Computed values

a Si vacancy near the interface of Si3N4 on Si(001), 3.8 Å into the Si from interface 2, at a site bonded to 4 Si by r2SCAN meta-GGA (remark: one site in one model; includes a wider rearrangement of the stack; the same calculation in HSE06 missed its lab check) -> effective correlation energy U (charge -1) 0.55 eV
amorphous In-Zn oxide (In:Zn = 1:2), In atom (bonded to 5 O at 2.09 to 2.24 Å), defect-free, quenched sample 1 by HSE06 on r2SCAN geometries (remark: such values missed their lab check, which had only other elements; a learned potential made the glass) -> quadrupole coupling C_Q of ¹¹⁵In 230 MHz
one Pt atom on free-standing pristine monolayer 1T-ZrS2 by r2SCAN+rVV10 (remark: this method missed its lab check; may not be converged) -> energy relative to the free atom (at the transition state for passing through) -2.68 eV, energy relative to bulk Pt (at the transition state for passing through) 3.43 eV
ferroelectric HfO2 (space group Pca2_1) with yttrium on 12.5% of the cation sites filling contiguous a-normal cation layers in succession and compensated by vacancies on 3.12% of the oxygen sites, stress-free, Hf28Y4O62 cell, single domain, axis 1 the long one and 3 along the polarization as counted from fluorite by DFT-LDA (remark: not checked against measurements) -> elastic constant C44 75 GPa, elastic constant C55 75 GPa, elastic constant C66 104 GPa
InGaZnO4 in a low-density amorphous state at 5.24 g/cm³, O atom (neighbours Ga at 1.82 Å (which has 3 O), Zn at 1.86 Å (3 O), In at 2.26 Å (5 O); 2.61 Å from the defect) at an O vacancy (charge +1; the missing O was bonded to 2 Ga and 2 Zn; nearest metals Ga at 1.7 Å, Ga at 1.9 Å, Zn at 2.5 Å, Zn at 3.3 Å and Zn at 3.7 Å) by r2SCAN meta-GGA (remark: a learned potential made the glass; this form is never the stable one in HSE06) -> net s spin on the atom (in its PAW sphere) 0.004 electrons, net p spin on the atom (in its PAW sphere) 0.057 electrons
amorphous HfO2 with 6.7 OH per nm², surface Hf atom (bonded to 6 O, and to Cl of the adsorbate; 1.4 Å below the adsorbate-free surface's top heavy atom) beside reacted MoOCl4 (split into Cl3MoO (on O) and Cl (on Hf)), coverage 0.84 per nm² by r2SCAN ΔSCF on r2SCAN+rVV10 geometries (remark: its lab check passed, but had no case like this; one small patch, and a learned potential made the glass; other products may be lower; less sure for a transition metal in a compound) -> core-level Hf 4f7/2 binding-energy shift (relative to the substrate's own line) 0.78 eV, initial-state part of the Hf 4f7/2 shift (relative to the substrate's own line) 0.66 eV, final-state (screening) part of the Hf 4f7/2 shift (relative to the substrate's own line) 0.12 eV
perovskite phase of GdAlO3, stress-free, space group Pnma, pseudocubic axes a ≤ b ≤ c by r2SCAN+rVV10 (remark: this method missed its lab check) -> soft-mode frequency along a 211 cm-1, soft-mode frequency along b 214 cm-1, soft-mode frequency along c 214 cm-1, soft-mode share of the ionic permittivity along a 0.65, soft-mode share of the ionic permittivity along b 0.31, soft-mode share of the ionic permittivity along c 0.31
carbon-depositing step CCN* → CN* + C* on the (10-15) face of ruthenium by optB88-vdW//rev-vdW-DF2 (remark: the same calculation in rev-vdW-DF2 missed its lab check) -> activation barrier from the adsorbed reactant 1.08 eV